crystal & space group & method & BSE absorption cross-section at the first N K-edge peak [Mb] \\
\hline
(NF4)(HF2) & I-4m2 & the Bethe-Salpeter equation for an X-ray absorption spectrum (on r2SCAN's bands) & 30.464 \\
rhombohedral F4 H3 N1 O1 & R3 & the Bethe-Salpeter equation for an X-ray absorption spectrum (on r2SCAN's bands) & 17.482 \\
monoclinic F4 H1 N1 & P2$_1$ & the Bethe-Salpeter equation for an X-ray absorption spectrum (on r2SCAN's bands) & 24.941 \\
orthorhombic F6 N1 O2 P1 & Cmmm & the Bethe-Salpeter equation for an X-ray absorption spectrum (on r2SCAN's bands) & 14.958 \\